Simulation summary

GGA-PBEsol run on IrAl in #221, randomly distributed N interstitials, 11.8 per 100 lattice sites, begun on the site that a DFT search chose (remark: the interstitials may not be on their most stable site; many interstitials left their starting site; not fully relaxed) finished: shortest distance from N to the nearest N = 2.48 Å, shortest distance from N to the nearest Al = 1.81 Å, shortest distance from N to the nearest Ir = 1.95 Å, shortest distance from Al to the nearest Al = 2.69 Å, shortest distance from Al to the nearest Ir = 2.38 Å, shortest distance from Ir to the nearest Ir = 2.62 Å